Calculated properties

Task: estimate the r²SCAN result for InCrSeF2 in No. 123.
Answer: average atomic basin volume of indium from Bader analysis 23.0 Å³, average atomic basin volume of chromium from Bader analysis 10.2 Å³, average atomic basin volume of selenium from Bader analysis 26.9 Å³ and average atomic basin volume of fluorine from Bader analysis 14.3 Å³

Q: What does r²SCAN give for Ba2AgIn3 in No. 8?
A: The heat of formation is -0.53 eV per atom.